DFT results

aqueous species Bi(C10H12N2O8)(H2O)2⁻, dodecahedral, singlet, ligand bound by 2 amine N and 4 carboxyl O; ligand, in any protonation state: ethylenediaminetetraacetate
functional: ωB97M-V/SMD//B3LYP-D4 with no outer waters
smallest Bi–O_carboxyl WBI: 0.25
greatest Wiberg BO of any Bi–O(carboxy) bond: 0.32
Wiberg index of the bismuth–amine nitrogen bond: 0.29
Wiberg bond index (WBI) of the Bi–water bond: 0.12